Computed values

Na₂SrSbH (P4/mbm) was studied in r2SCAN+rVV10, where its crystal density equals 3.56 g cm⁻³, its decomposition energy (negative if stable) equals 19 meV atom⁻¹ and its E_coh per atom equals 2.59 eV atom⁻¹. rutile-type TaO₂ was studied in DFT-r2SCAN, where its crystal density equals 10.07 g cm⁻³, its decomposition energy (negative if stable) equals 84 meV atom⁻¹, its E_coh per atom equals 7.35 eV atom⁻¹ and its electronic DOS g(E_F) equals 0.37 per eV per atom. In the lab, it shows a density of 10 g/cm³ (tetragonal, 298 K). CuAl₂Ge₂As₅ (C2) (gap: HSE06, wavelength: 589, thickness: 500) was studied in an independent-particle absorption spectrum (r2SCAN+rVV10, shifted to HSE06's gap), where its calculated absorption onset relative to the band gap equals 0.20 eV, its RI at 589 nm equals 4.65 and its Δn at 589 nm equals 0.429. Rb2Cd3SnBi4 (P-4m2) was studied in r2SCAN+rVV10, where its crystal density equals 7.13 g cm⁻³, its decomposition energy (negative if stable) equals 29 meV atom⁻¹, its E_coh per atom equals 2.17 eV atom⁻¹ and its electronic DOS g(E_F) equals 0.37 per eV per atom. Within r2SCAN+rVV10, Li₂Hg₃PbBi₄ (P4mm) is found to have an E_f of -0.12 eV atom⁻¹. Within DFT-r2SCAN, La₂ZnO₄ (Cmce) is found to have a V/N of 14.0 Å³/atom. Tc2OsC (P-6m2) was studied in DFT-PBEsol, where its ω_ln equals 30.0 meV, its λ_L (clean limit) equals 36 nm, its clean-limit coherence length equals 1907 nm and its λ_ep⟨(ħω)²⟩ equals 616 meV². TaGeAs (P4/nmm) was studied in DFT-r2SCAN, where its E_f equals -0.39 eV atom⁻¹.